DFT results

Task: estimate the DFT-r2SCAN result for the (121) face of Er3Cu4Ge4 (erbium copper germanide) (Immm).
Answer: E_vac − E_F 4.1 eV

Q: What does r2SCAN+rVV10 give for sulvanite copper niobium selenide?
A: The modulus of rigidity is 26 GPa and the Young modulus is 65 GPa.

Q: What does DFT-r2SCAN give for T′-La2PdO4 (I4/mmm)?
A: The computed electronic band gap is 0.0 eV.

Task: estimate the r2SCAN+rVV10 result for the (210) face of La2InGe2 (lanthanum indium germanide) (P4/mbm).
Answer: E_vac − E_F 3.7 eV

Q: What does r2SCAN+rVV10 give for intermetallic Y2Bi (P4/nmm) (remark: the magnetic order is undecided)?
A: The maximum local magnetic moment is 0.25 Bohr magnetons, the μ_0M_s is 0.04 T, the modulus of the electron spin polarization P(E_F) is 20 % and the energy advantage of parallel spin alignment over the best alternative arrangement is 3 meV per magnetic atom.

Q: What does Boltzmann equation in r2SCAN give for fergusonite LuNbO4 (C2/c)?
A: The off-diagonal share of the lattice thermal conductivity at 300 K from r2SCAN Boltzmann transport is 8.39 %, the maximum-to-minimum directional phonon thermal conductivity ratio at 300 K from the r²SCAN functional is 1.37, the minimum over directions of the r2SCAN lattice thermal conductivity (LTC) at 300 K is 4.06 W/(m·K), the r2SCAN average phonon linewidth-to-frequency ratio at 300 K is 2.5 % and the directionally averaged lattice thermal conductivity κ_L at 300 K from the r2SCAN phonon BTE is 4.96 W/(m·K).

Task: estimate the DFT-r2SCAN result for Zn3BeSe4 (zinc beryllium selenide) (P-43m).
Answer: enthalpy of formation -0.9 eV atom⁻¹

Q: What does DFT-r2SCAN give for Ga4GeSb2Se (I-4)?
A: The electronic dielectric constant is 14.34, the lowest Γ-point optical vibrational wavenumber is 63 cm⁻¹, the highest optical phonon frequency for q → 0 including the nonanalytic term is 275 cm⁻¹ and the 1/ε_∞ − 1/ε_0 is 0.01064.

Q: What does r2SCAN+rVV10 give for Mg3Te2Se (R-3m)?
A: The enthalpy of formation is -1.1 eV atom⁻¹.

Task: estimate the DFT-r2SCAN result for LiV3O6 (lithium vanadium oxide) (R3).
Answer: average volume per atom 10 Å³ per atom

Q: What does DFT-HSE06 give for CaSn2O3 (calcium tin oxide) (Pnma)?
A: The average volume per atom is 19 Å³ per atom.

Task: estimate the DFT-r2SCAN result for the (21-30) intermetallic SmAg2Zn3 surface (P6/mmm).
Answer: E_surf 1.2 J/m2

Task: estimate the r2SCAN+DMFT at 600 K with a fixed double counting result for Dy2Cr2Fe12Al3 (R-3m) (remark: 4f levels left out).
Answer: light transmittance τ_v (metal film, thickness 10 nm, DMFT) 21 %, paramagnetic gap from the DMFT optics calculation 0.0 eV, DMFT optical conductivity integrated up to 0.5 eV, normalized to the band-structure value 99 %, DMFT absorption coefficient at 5000 nm 23.2 per μm, R(5000 nm) from DMFT 81 % and α_sol (flat surface, DMFT) 35.7 %

Q: What does a fit to the RPA's screening (on r2SCAN's bands) give for ordered Hg0.5Cd0.5S (P3m1)?
A: The range-separation parameter μ is 1.21 Å⁻¹.

Task: estimate the r2SCAN+rVV10 result for the (221) B2 ScCu surface (Pm-3m).
Answer: E_surf 1.7 J/m2

Q: What does Eliashberg theory (on r2SCAN's linear response, with PBEsol's spin-orbit correction) give for PdSbSe (P213)?
A: The linear specific heat coefficient γ_el (r2SCAN, incl. any SOC correction) is 5.53 mJ/(mol K²), the superconducting transition temperature from anisotropic Eliashberg theory in r2SCAN, including any correction for spin-orbit coupling is 0.6 K, the electron-phonon coupling strength from r²SCAN with any correction for spin-orbit interaction is 0.43, the T_c from the isotropic Eliashberg equations using r2SCAN with any SOC correction applied is 0.4 K, the intrinsic London penetration depth from r²SCAN, with any correction for spin-orbit coupling is 82 nm and the clean-limit coherence length (r2SCAN, with any SOC correction) is 787 nm.

Q: What does r2SCAN+rVV10 give for MgScAlO4 (R3m)?
A: The magnetic moment is 0.0 μB/atom.

Q: What does DFT-r2SCAN give for LiBa2Fe2N3 (lithium barium iron nitride) (C2/c)?
A: The magnetic moment is 0.0 μB/atom.

Task: estimate the DFT-r2SCAN result for Sr4GeN4 (P21/c).
Answer: enthalpy of formation -0.8 eV atom⁻¹

Task: estimate the r2SCAN+U result for LaBi4Fe5O15 (lanthanum bismuth iron oxide) (P1).
Answer: modulus of rigidity 55 GPa and Young modulus 144 GPa

Task: estimate the DFT-r2SCAN result for the (001) face of Lu2O2(O2) (C2/m).
Answer: E_surf 1.2 J/m2

Q: What does DFT-HSE06 give for Na3FeO3 (sodium iron oxide) (P21/c)?
A: The computed electronic band gap is 3.8 eV.

Q: What does HSE06+D3 give for CeSCl (Pbca)?
A: The enthalpy of formation is -2.6 eV atom⁻¹.

Q: What does r2SCAN+rVV10 give for the (100) SrCuSbOSe2 surface (P21/m)?
A: The E_surf is 0.5 J/m2.